Computed values

Calculations on a (001)-oriented surface of platinum bismuth selenide (PtBiSe) (#198) (12.9 Å thick film) with r²SCAN yield an electronic density of states near the Fermi level (within about 0.2 eV) of 0.303 states/eV per atom. With LDA, we obtain for SrCaF2 (R-3m) an electronic density of states near the Fermi level (within about 0.2 eV) of 0.226 states/eV per atom and a mean Fermi velocity ⟨vF⟩ of 2.990 10⁵ m/s. With MVS, we obtain for intermetallic VPdAu (#107) an electronic density of states near the Fermi level (within about 0.2 eV) of 0.995 states/eV per atom and a mean Fermi velocity ⟨vF⟩ of 3.378 10⁵ m/s. Calculations on intermetallic CoAuIn (#156) with r²SCAN yield an electronic density of states near the Fermi level (within about 0.2 eV) of 0.640 states/eV per atom, an electron spin polarization in an energy window around EF of -58.90 % and a maximum local spin moment of 1.544 μ_B. With r²SCAN, we obtain for a (10-10)-oriented surface of hafnium nitride (#194) (8.1 Å thick film) an electronic density of states near the Fermi level (within about 0.2 eV) of 0.320 states/eV per atom. With LDA, we obtain for a (110)-oriented surface of intermetallic RhAg3Zn4 (#123) (10.8 Å thick film) (remark: doubtful) an electronic density of states near the Fermi level (within about 0.2 eV) of 0.332 states/eV per atom. Calculations on the (010) surface of Ni7In3 (C2/m) (3.8 Å film) with PBEsol (remark: doubtful: the average over energy may be far from the value at the Fermi level itself, and can even change the other way) yield an electronic density of states near the Fermi level (within about 0.2 eV) of 1.323 states/eV per atom. With r²SCAN, we obtain for a (110)-oriented surface of intermetallic RhPtNiAl3 (#99) (4.1 Å thick film) an electronic density of states near the Fermi level (within about 0.2 eV) of 0.612 states/eV per atom. Calculations on the (001) surface of HfMoGe (Pnma) (8.3 Å film) with HSE06 yield an electronic density of states near the Fermi level (within about 0.2 eV) of 0.416 states/eV per atom. With r2SCAN+SOC, we obtain for a (110)-oriented surface of intermetallic MgYPdAu (#216) (4.8 Å thick film) an electronic density of states near the Fermi level (within about 0.2 eV) of 0.553 states/eV per atom. With r²SCAN, we obtain for intermetallic MgSn2 (#12) an electronic density of states near the Fermi level (within about 0.2 eV) of 0.377 states/eV per atom. With r²SCAN, we obtain for a (0001)-oriented surface of calcium tungsten nitride (Ca3WN3) (#176) (10.0 Å thick film) (remark: doubtful) an electronic density of states near the Fermi level (within about 0.2 eV) of 0.357 states/eV per atom. Calculations on the (110) surface of Ta3W4Mo (P4/mmm) (6.8 Å film) with r²SCAN (remark: doubtful) yield an electronic density of states near the Fermi level (within about 0.2 eV) of 0.871 states/eV per atom. Calculations on a (11-20)-oriented surface of vanadium zinc nitride (V2ZnN) (#166) (4.3 Å thick film) with optB88-vdW yield an electronic density of states near the Fermi level (within about 0.2 eV) of 0.697 states/eV per atom. With HSE06, we obtain for a (110)-oriented surface of intermetallic TiNbPdZn (#99) (7.9 Å thick film) an electronic density of states near the Fermi level (within about 0.2 eV) of 0.506 states/eV per atom. Calculations on intermetallic Ti4Ir2Co (#166) with BEEF-vdW yield an electronic density of states near the Fermi level (within about 0.2 eV) of 0.869 states/eV per atom, an electron spin polarization in an energy window around EF of 30.27 % and a maximum local spin moment of 0.844 μ_B. With WC, we obtain for a (110)-oriented surface of intermetallic TaWMo (#107) (13.5 Å thick film) an electronic density of states near the Fermi level (within about 0.2 eV) of 0.638 states/eV per atom. With r²SCAN, we obtain for a (100)-oriented surface of scandium rhodium copper silicide (ScRhCuSi2) (#119) (7.7 Å thick film) an electronic density of states near the Fermi level (within about 0.2 eV) of 0.554 states/eV per atom. Calculations on a thin (10-10)-oriented layer of intermetallic La3IrNi2Zn3 (around 12 Å in thickness, indices relative to the ordered structure's axes) with HSE06 yield an electronic density of states near the Fermi level (within about 0.2 eV) of 0.574 states/eV per atom. Calculations on a (001)-oriented surface of intermetallic LaIn3Bi2 (#15) (9.2 Å thick film) with r2SCAN+SOC yield an electronic density of states near the Fermi level (within about 0.2 eV) of 0.393 states/eV per atom. Calculations on the (001) surface of RuNiAl (Cmcm) (5.7 Å film) with PBEsol yield an electronic density of states near the Fermi level (within about 0.2 eV) of 1.097 states/eV per atom. With HISS, we obtain for a (110)-oriented surface of B1 scandium monoselenide (9.5 Å thick film) an electronic density of states near the Fermi level (within about 0.2 eV) of 0.457 states/eV per atom. With r²SCAN, we obtain for a (10-11)-oriented surface of intermetallic Ti2Ta (#191) (9.1 Å thick film) (remark: doubtful: the cells may differ in a second way, such as a distortion that only some of them made, so their differences needn't come from the stated change) an electronic density of states near the Fermi level (within about 0.2 eV) of 1.670 states/eV per atom. Calculations on intermetallic TiPtCuAl (#216) with HSE06 yield an electronic density of states near the Fermi level (within about 0.2 eV) of 0.167 states/eV per atom and a mean Fermi velocity ⟨vF⟩ of 2.711 10⁵ m/s.